| Compound | Symmetry | Case | Theory | Remark | Result |
|---|---|---|---|---|---|
| monoclinic In$_{4}$GaP$_{5}$ | #8 | (010) plane strained biaxially by +3% | LDA | doubtful: the gap is so narrow that the bands may be inverted | mean electron mass 0.04 m_e |
| trigonal Ge$_{7}$Si | #156 | - | r2SCAN | - | elastic constant C33 176.2 GPa; elastic constant C44 48.69 GPa; Poisson's ratio (Hill average) 0.194; Vickers hardness (empirical estimate) 8.694 GPa; longitudinal speed of sound in a polycrystal 5.524 km/s; transverse speed of sound in a polycrystal 3.404 km/s |